According to r²SCAN ΔSCF on r²SCAN+rVV10 geometries, a surface Zn atom (bonded to 3 O, and to Cl of the adsorbate; 1.7 Å below the adsorbate-free surface's top heavy atom) beside intact adsorbed InCl3 on bare a-InGaZnO4 (adsorbate coverage of 0.86 per nm²) (remark: its lab check passed, but had no case like this; one small patch, and a learned potential made the glass) has a Zn 2p3/2 core-level shift with respect to the substrate line of 0.50 eV, a Zn 2p3/2 CLS in the initial-state approximation, relative to the substrate peak of 0.47 eV and a final-state term of ΔEB(Zn 2p3/2) relative to the substrate peak of 0.03 eV.
At the harmonic transition-state theory on optB88-vdW//rev-vdW-DF2 level, AlHCl* dissociation to AlH* + Cl* on the CoAl(110) surface exposing both Al and Co (remark: the same calculation in rev-vdW-DF2 missed its lab check on barriers) shows a decadic logarithm of the forward rate coefficient in s⁻¹ at 200 °C of 2.1, a decadic logarithm of the forward rate coefficient in s⁻¹ at 300 °C of 3.9, a decadic logarithm of the forward rate coefficient in s⁻¹ at 400 °C of 5.1 and a log10 of the site-normalized backward rate constant in s⁻¹ at unit coverages, 300 °C of 9.5.
At the r²SCAN+rVV10 on r²SCAN geometries level, one impact of a neutral 15 eV Ar atom on clean m-HfO2(-111) (incident along the normal, aimed at a point 0.1 Å from the middle of the widest gap between the top atoms, on a line that passes 0.30 Å from O 2.0 Å below the top and 1.78 Å from Hf 1.5 Å below the top, slab at 0 K, at the moment of the greatest force on the projectile) (remark: not checked against measurements; one trajectory, not a mean) shows a potential energy V (zero for the slab at rest with the projectile far away) of 10.00 eV.
At the RPBE ΔSCF on r²SCAN+rVV10 geometries level, a surface Al atom (bonded to 9 Al, and to O of the adsorbate; level with the adsorbate-free surface's top heavy atom; one of 3 alike) beside intact adsorbed OH on clean Al(111) (adsorbate coverage of 0.91 per nm²) (remark: its lab check passed, but had no case like this) shows an Al 2p3/2 BE (vs. EF, one-point calibration to experiment) of 73.16 eV and an Al 2p3/2 core-level shift with respect to the substrate line of 0.52 eV.
At the ωB97M-V//ωB97X-D3(BJ) level, the gas-phase dissociation nBuSH⁻ (in loosely held pieces) → nBu + SH⁻ (parent molecule: 1-butanethiol) (remark: not checked against measurements; the ion is at best metastable) shows a dissociation energy (T = 0 K) of 0.28 eV.
At the ωB97X-D3(BJ) level, gaseous BH3(py) (name: trihydrido(pyridine)boron) shows a Hirshfeld charge on B of -0.09 e, a Hirshfeld charge of each terminal hydrogen attached directly to the central boron of -0.10 e and a Hirshfeld charge on the pyridine ligand of 0.40 e.
At the CCSD(T)//PBE0-D3(BJ) level, the gas-phase reaction ZrF(OH)3 → Zr(OH)3 + F (remark: not checked against measurements) shows a BDE_298 of 642.5 kJ mol⁻¹.
At the r²SCAN ΔSCF on r²SCAN+rVV10 geometries level, a Ru atom (in C7H10Ru; bonded to H and 5 C, and to 2 Si of the surface) of the adsorbed product of the step Si-H* + Ru(EtCp)(dmpd) → Si-Ru(EtCp)* + Hdmpd (dmpd = 2,4-dimethylpentadienyl) on 2×1-reconstructed Si(100) slab with both atoms of every dimer singly H-terminated (adsorbate coverage of 0.85 per nm²) (remark: its lab check passed, but had no case like this; its calibration, in a metal, may not carry over; the product may have lower forms; less sure, as electrons probably drifted into a level that the hole pulls down; less sure for a transition metal in a compound) shows a Ru 3d5/2 core-electron binding energy (CEBE) from the adsorbate-free substrate's vacuum level on a scale anchored to one measured line of 284.70 eV.
According to optB88-vdW//r²SCAN+rVV10, the reaction HfCp(NMe2)3 → C11H22HfN3* + H* (by C-H scission; HfCp(NMe2)3 = (cyclopentadienyl)tris(dimethylamido)hafnium) at a full inhibitor layer of trimethylamine (bound by NMe3 → C3H8N* + ½ H2; 3.2 per nm²) on clean Ru(0001) (1.57 nm² supercell) (remark: not checked against measurements; the inhibitors move aside, over an unknown barrier) has a reaction energy from the separated reactants to the adsorbed products of 0.03 eV.
At the B3LYP-D4/C-PCM level, the intermediate in the aqueous cleavage of the Si-H bond of Si(OSiH3)3-H (a cluster model of silicon's native oxide) by HF with acetic acid (3 further explicit waters, etchant at 1 mol/L, its parts already together, associative path; at this point: adduct) shows a Si–H distance to the leaving group of 1.475 Å, a new Si–F bond length of 1.821 Å and an angle of the new bond relative to the bond to the leaving group of 85 degrees.
According to PBE0-D4//rev-vdW-DF2, solid Mg2(dmamp)2(acac)2 (molecular solid, P-1, 1 f.u. per primitive cell) (remark: the same calculation in rev-vdW-DF2 missed its lab check on differences between like compounds; melting and decomposition are ignored; this method overstates metal-organics' vapor pressures, on average over tenfold) has a log10 VP (Pa, 25 °C) of -1.3, a log10 VP (Pa, 100 °C) of 3.0, a log10 VP (Pa, 150 °C) of 4.9, a log10 VP (Pa, 200 °C) of 6.5 and a temperature at which the vapour pressure of the solid reaches 1 Torr of 356 K.
According to B2GP-PLYP-D3(BJ)//ωB97X-D3(BJ), the gas-phase ion-pair formation e⁻ + HfBr(NMe2) → Hf(NMe2)⁺ + Br⁻ + e⁻ (remark: not checked against measurements; the spin-orbit correction may lower a closed shell slightly too much) has a minimum energy thermochemically required for the reaction at 0 K of 7.21 eV.
According to r²SCAN with semicore states, an In atom (bonded to 5 O at 2.06 to 2.47 Å) in a-In2O3 (no defects, quench #3) (remark: such values missed their lab check, which had only other elements; a learned potential made the glass; the sign means little, as η is near 1) has a quadrupole coupling constant C_Q of ¹¹⁵In of -252 MHz.
According to r²SCAN+rVV10, the reaction B-C + HF → B-F + H-C of one molecule with one B-C bond in amorphous SiBCN with 8 at.% H (Si28B24N54C8H10 model) (at one 1.64 Å bond picked for a low product, with the attacked B bonded to 1 N and 2 C, and the leaving C to 2 B and 2 Si at angles of 91°, 117° and 121° to the bond) (remark: the glass is a bond-switching model; this glass's gap and easiest reactions may be those of defects; the molecule splits at another bond first) has a ZPE-corrected minus uncorrected reaction energy (both measured from the free gas and the empty glass) of 0.14 eV.
According to ωB97M-V//ωB97X-D3(BJ), the gas-phase dissociation HfCp(NMe2)⁻ → Hf(NMe2) + Cp⁻ (remark: not checked against measurements) has a dissociation energy (T = 0 K) of 2.67 eV.
At the optB88-vdW//rev-vdW-DF2 level, the reaction AlH(Cp)* → AlH* + (Cp)* on Al/Ni-terminated NiAl(110) (remark: this method puts whole depositions too far uphill) shows a reaction energy at infinite separation of the adsorbed species of 0.41 eV.
At the ωB97M-V//ωB97X-D3(BJ) level, the gas-phase reaction between RhCl(CO)2 and SiF2 yielding the insertion product Rh(SiClF2)(CO)2 (remark: this method missed its lab check on transition metals' reaction enthalpies) shows a 298 K reaction enthalpy of -219.4 kJ mol⁻¹, a Gibbs free energy of reaction at 100 °C and 1 bar of -157.6 kJ mol⁻¹, a Gibbs free energy of reaction at 200 °C and 1 bar of -140.6 kJ mol⁻¹, a Gibbs free energy of reaction at 300 °C and 1 bar of -123.8 kJ mol⁻¹ and a Gibbs free energy of reaction at 400 °C and 1 bar of -107.1 kJ mol⁻¹.
At the PBEsol + harmonic transition-state theory on rescaled r²SCAN geometries and vibrations level, I interstitial migration in Cu (Fm-3m) (at rest I takes a site of Cu and pushes that atom out, under 1 bar each of HI and H2, as if the solution stayed dilute and no compound formed) (remark: not checked against measurements; the small cell strains the interstitial, raising its energy; the small cell strains the saddle, raising its energy) shows a log10 permeability in atoms/(m·s) at 100 °C of -78.0, a log10 permeability in atoms/(m·s) at 400 °C of -35.4 and a log10 permeability in atoms/(m·s) at 800 °C of -15.6.
According to ωB97M-V/C-PCM//B3LYP-D4, the hydrolytic scission of the Si–Si bond of the silicon model cluster Si(SiH3)F2-SiH3 in water with assistance from ethylenediamine (EDA) (3 additional explicit H₂O, etchant at 1 mol L⁻¹, associative reaction path) (remark: this method missed its lab check) has a Gibbs free energy of the reactant complex relative to the separated reactants at 25 °C of 20.2 kJ mol⁻¹, a ΔG at 25 °C from the separated reactants to the first transition state (Si–O bond formation with hydrogen transfer) of 32.4 kJ mol⁻¹, a ΔG(INT1, adduct) at 25 °C relative to separated reactants of -32.9 kJ mol⁻¹, a Gibbs energy ΔG of the 2nd intermediate (addition complex) relative to the infinitely separated reactants at 25 °C of -5.3 kJ mol⁻¹, a Gibbs energy of the third transition state relative to the separated reactants (Si-Si breaks, 25 °C) of 8.8 kJ/mol and a relative Gibbs energy of IM3 at 25 °C (bond broken, new group bound to the center, separated reactants = 0) of -13.7 kJ mol⁻¹.
According to PBE0-D3(BJ), gaseous IrCp(CO)(NMe3) has a dipole moment of 4.62 D, a highest occupied molecular orbital (HOMO) energy of -4.58 eV, a calculated E_LUMO − E_HOMO of 4.20 eV, a ZPVE of 569.1 kJ mol⁻¹, a standard molar entropy at 298 K of 475 J/(mol K) and a harmonic wavenumber of the strongest infrared band of 2010 1/cm.
According to r²SCAN, an O atom (bonded to 4 Zn at 1.92 to 2.03 Å) in amorphous In-Zn mixed oxide with a molar In-to-Zn ratio of 1:2 (no defects, quench #1) (remark: such values missed their lab check; a learned potential made the glass) has a ¹⁷O NMR quadrupolar coupling parameter C_Q of -1.09 MHz and a quadrupole asymmetry parameter η of 0.14.
According to rev-vdW-DF2, the MoCl5/cubic TaN(100) adsorption system (bare surface, distorted) (molecularly adsorbed at 0.65 per nm²) (remark: the thin slab distorts; the surface is metastable, as it has a lower form) has a shortest bond from adsorbate Mo to surface Ta of 2.75 Å.
At the optB86b-vdW level, a parallel bilayer of MoSe2 in AbA BcB stacking (at +2% biaxial strain, sites lettered from the bottom, anions in capitals) (remark: not checked against measurements) shows a valence band maximum with respect to the top-surface vacuum level of -5.223 eV and a vacuum-aligned CBM (top-side vacuum reference) of -4.298 eV.
At the r²SCAN level, H_i in a-In-Ga-Zn-O (In:Ga:Zn = 2:1:1) (charge +1, hydroxyl O bonded to In at 2.08 and 2.09 Å, next O at 1.72 Å from H) (remark: a learned potential made the glass; this method's wavenumbers just missed their lab check) shows a harmonic O-H stretching frequency of 3074 1/cm, a length of the O–H bond of 0.997 Å and a Bader charge on H of 0.64 e.